First-principles data

GGA-PBEsol predicts that Ni substituting for Au in Nb3Au in Pm-3n (1 in 8) has a ΔE<sub>sub</sub> of 0.32 eV. SevenNet-0 (machine-learned potential) gives C<sub>N</sub> (site 2 of 3) in YSc<sub>4</sub>N<sub>5</sub> in R-3m, #166 (site fraction 1/15) a ΔE<sub>sub</sub> of 3.24 eV. GGA-PBEsol gives Ga<sub>Si</sub> (site 2 of 5) in ordered Ge<sub>0.375</sub>Si<sub>0.625</sub> in R3m, #160 (site fraction 1/20) a ΔE<sub>sub</sub> of 0.39 eV. r2SCAN meta-GGA gives O<sub>P</sub> (site 1 of 4) in Cu<sub>4</sub>SnP<sub>10</sub> in R3m, #160 (site fraction 1/20) a ΔE<sub>sub</sub> of -0.15 eV. rVV10 predicts that Fe substituting for Al (site 4 of 4) in Al4P3Sb in R3m (1 in 16) (remark: doubtful: it includes the strain energy of another functional's geometry) has a ΔE<sub>sub</sub> of 1.98 eV. GGA-PBEsol predicts that P<sub>O</sub> (next to 1 Co, 1 Pt and 2 Zn) in Pt<sub>2</sub>ZnCoO<sub>4</sub> in P2/m, #10 (site fraction 1/16) has a ΔE<sub>sub</sub> of 3.38 eV. SevenNet-l3i5 (machine-learned potential) predicts that Ge<sub>Ga</sub> (next to 2 As and 2 Sb) in Ga<sub>3</sub>AsSb<sub>2</sub> in Imm2, #44 (site fraction 1/15) has a ΔE<sub>sub</sub> of 0.80 eV. rev-vdW-DF2 predicts that I<sub>S</sub> (next to 3 W) in ordered W<sub>0.5</sub>Mo<sub>0.5</sub>S<sub>2</sub> in P-6m2, #187 (site fraction 1/16) (remark: doubtful: it includes the strain energy of another functional's geometry) has a ΔE<sub>sub</sub> of 2.38 eV.